First-principles data

Compound, Symmetry, Functional, Result
Sr2CeOsO6, P21/c, r2SCAN, n(Ce 5d) per atom summed over filled states 1.6; mean energy of the filled cerium 5d states measured from the valence band edge -5.18 eV; n(Ce 4f) per atom summed over filled states 1.0; mean energy of the filled cerium 4f states measured from the valence band edge -2.81 eV; n(Os 5d) per atom summed over filled states 5.5; mean energy of the filled osmium 5d states measured from the valence band edge -4.31 eV
Ba2Ti3Nb4O18, P21/c, r2SCAN, n(Ba 5p) per atom summed over filled states 5.9; mean energy of the filled barium 5p states measured from the valence band edge -10.14 eV; n(Ti 3d) per atom summed over filled states 1.9; mean energy of the filled titanium 3d states measured from the valence band edge -2.82 eV; n(Nb 4d) per atom summed over filled states 2.5; mean energy of the filled niobium 4d states measured from the valence band edge -3.43 eV
L21 Fe2NbAl, -, r2SCAN, n(Fe 3d) per atom summed over filled states 7.0; mean energy of the filled iron 3d states measured from the valence band edge -1.62 eV; n(Nb 4d) per atom summed over filled states 4.3; mean energy of the filled niobium 4d states measured from the valence band edge -2.95 eV; n(Al 3p) per atom summed over filled states 2.4; mean energy of the filled aluminum 3p states measured from the valence band edge -3.27 eV
ScNiZn4, Pmma, r2SCAN, n(Sc 3d) per atom summed over filled states 2.2; mean energy of the filled scandium 3d states measured from the Fermi level -1.77 eV; n(Ni 3d) per atom summed over filled states 9.0; mean energy of the filled nickel 3d states measured from the Fermi level -2.07 eV; n(Zn 3d) per atom summed over filled states 10; mean energy of the filled zinc 3d states measured from the Fermi level -7.43 eV
Rb2CeSc2Se6, C2/m, r2SCAN+rVV10, n(Rb 4p) per atom summed over filled states 6.0; mean energy of the filled rubidium 4p states measured from the valence band edge -10.50 eV; n(Ce 5d) per atom summed over filled states 2.2; n(Ce 4f) per atom summed over filled states 1.0; mean energy of the filled cerium 4f states measured from the valence band edge -0.64 eV; n(Sc 3d) per atom summed over filled states 1.6
C15H11Br2N3Zn, C2/c, r2SCAN+rVV10, n(Zn 3d) per atom summed over filled states 10; mean energy of the filled zinc 3d states measured from the valence band edge -4.60 eV; n(C 2p) per atom summed over filled states 2.8; mean energy of the filled carbon 2p states measured from the valence band edge -5.06 eV; n(N 2p) per atom summed over filled states 3.6; mean energy of the filled nitrogen 2p states measured from the valence band edge -4.41 eV
C18H17NO2S, P21, r2SCAN+rVV10, n(N 2p) per atom summed over filled states 3.5; mean energy of the filled nitrogen 2p states measured from the valence band edge -6.61 eV; n(S 3p) per atom summed over filled states 4.0; mean energy of the filled sulfur 3p states measured from the valence band edge -2.91 eV
C20H26Cl6N6O4Pu, P-1, r2SCAN+rVV10, n(N 2p) per atom summed over filled states 3.2; mean energy of the filled nitrogen 2p states measured from the valence band edge -6.80 eV; n(H 1s) per atom summed over filled states 0.5; mean energy of the filled hydrogen 1s states measured from the valence band edge -7.23 eV; n(Pu 6d) per atom summed over filled states 1.7; mean energy of the filled plutonium 6d states measured from the valence band edge -4.09 eV
Ag4Au4Bi, I4/mmm, r2SCAN, n(Ag 4d) per atom summed over filled states 9.9; mean energy of the filled silver 4d states measured from the Fermi level -4.73 eV; n(Au 5d) per atom summed over filled states 9.8; mean energy of the filled gold 5d states measured from the Fermi level -4.31 eV; n(Bi 6s) per atom summed over filled states 1.9; mean energy of the filled bismuth 6s states measured from the Fermi level -11.09 eV
Co2WGa, P4/mmm, r2SCAN, n(Co 3d) per atom summed over filled states 7.8; mean energy of the filled cobalt 3d states measured from the Fermi level -2.65 eV; n(W 5d) per atom summed over filled states 5.0; mean energy of the filled tungsten 5d states measured from the Fermi level -3.25 eV; n(Ga 4s) per atom summed over filled states 1.1; mean energy of the filled gallium 4s states measured from the Fermi level -8.03 eV
Mn3Ni2, P4/mmm, r2SCAN, n(Mn 3d) per atom summed over filled states 5.6; mean energy of the filled manganese 3d states measured from the Fermi level -3.23 eV; n(Ni 3d) per atom summed over filled states 8.8; mean energy of the filled nickel 3d states measured from the Fermi level -2.89 eV
C12H12HgN6O8, P-1, r2SCAN+rVV10, n(Hg 5d) per atom summed over filled states 9.9; mean energy of the filled mercury 5d states measured from the valence band edge -4.92 eV; n(C 2p) per atom summed over filled states 2.7; mean energy of the filled carbon 2p states measured from the valence band edge -5.18 eV; n(O 2p) per atom summed over filled states 4.6; mean energy of the filled oxygen 2p states measured from the valence band edge -3.05 eV